Task: estimate the Boltzmann transport with scattering in proportion to the density of states (r²SCAN's bands fitted to HSE06's, with spin-orbit coupling) result for Sr₄Cu₂O₇ (P2₁/c) (temperature: 300, bands: hse06, doping: 20).
Answer: S (n-type, 10²⁰ cm⁻³, 300 K, τ ∝ 1/DOS) -227 uV/K and thermoelectric power for 10²⁰ holes/cm³ at room temperature in the DOS scattering model 164 uV/K